Task: estimate the r²SCAN+rVV10 result for a (100)-oriented Pb2SnSe3 surface (I4/mmm, tetragonal) (6.4 Å thick).
Answer: work function 4.23 eV

Task: estimate the GGA-PBEsol result for a (10-10)-cut slab of MgO (roughly 14 Å in thickness, outermost Mg sites occupied by Cu).
Answer: work function 5.83 eV

Q: What does GGA-PBEsol give for a free-standing 2D crystal of ordered Ta0.25Nb0.75S2?
A: The work function is 6.11 eV.

Q: What does r²SCAN give for the (100) surface of Ta2Si (I4/mcm) (9.2 Å film)?
A: The work function is 3.78 eV.